First-principles data

Formula	Symmetry	Functional	Result
rhombohedral Ga2SiS2	R3m	r2SCAN+D4	ΔEf -0.60 eV atom⁻¹
rhombohedral CuLuO2	R-3m	an estimate of Ce³⁺'s light (r2SCAN+U ΔSCF and a learned potential's force constants, scaled to measurement)	estimated Ce³⁺ 5d→4f emission energy 2.16 eV
V2Mo3O12	P21/c	r2SCAN+rVV10	D_calc 3.58 g/cm3; energy relative to competing phases 45 meV/atom; cohesive energy 5.93 eV atom⁻¹
monoclinic Zr3Hf3O10Se2	Pc	r2SCAN+rVV10	compression modulus 161 GPa
trigonal BiHf4Mg32N3	P-3m1	DFT-r2SCAN	shear modulus 29 GPa; tensile modulus 74 GPa
CsNiCu5AlGe2	P3m1	DFT-r2SCAN	compression modulus 70 GPa
Ba2CoWO6	Fm-3m	r2SCAN+U	ΔEf -2.63 eV atom⁻¹
rhombohedral LiNaCsSb	R-3m	r2SCAN+rVV10	ΔEf -0.58 eV atom⁻¹
monoclinic Nb2Mg2O7	C2/m	r2SCANh	mean atomic volume 13.4 A^3/atom
monoclinic MnCuS2(112) surface	Cm	DFT-r2SCAN	surface energy σ 0.46 J/m^2
orthorhombic DyCa3S4	Pmmm	DFT-r2SCAN	ΔEf -2.40 eV atom⁻¹
orthorhombic SrSeO3	Pnma	DFT-HSE06	computed smallest direct gap 5.39 eV
tetragonal ordered Mg0.6Cd0.4S	I-4m2	DFT-r2SCAN	ΔEf -1.31 eV atom⁻¹
tetragonal Al3Ni2MgLi	I4mm	DFT-r2SCAN	compression modulus 64 GPa
trigonal InGeSe3	P-31m	r2SCAN+rVV10	D_calc 5.50 g/cm3; energy relative to competing phases -41 meV/atom; cohesive energy 3.48 eV atom⁻¹
Cd2Si2SbAs3	C2	DFT-r2SCAN	shear modulus 32 GPa; tensile modulus 81 GPa